DFT results

We ran MACE-MPA-0 (machine-learned potential) on tetragonal ordered Hf0.25Zr0.75VN in I4mm, No. 107 (remark: without LO-TO splitting) and found that its highest optical phonon frequency at Γ is 531 1/cm.

We ran GGA-PBEsol on tetragonal Hg2AuBSe4 in I-4, No. 82 (remark: without LO-TO splitting) and found that its highest optical phonon frequency at Γ is 526 1/cm.